TiNiP (P6_3/mmc, no. 194) / HSE06 (remark: without LO-TO splitting) / highest zone-center phonon 476 cm⁻¹
RbKBr2 (Fm-3m, no. 225) / PET-MAD-S 1.6 (machine-learned potential) / lowest optical phonon at the zone centre (negative if imaginary) 79.72 cm⁻¹